First-principles data

formula; symmetry; case; functional; remark; energy relative to the P-3m1 ordering [meV per atom]
ZrTaCSn; P3m1; P3m1-type order, 17% pairs of dissimilar atoms; r²SCAN; doubtful; 7.364
AlGaN2; R-3m; -; r²SCAN; -; 6.593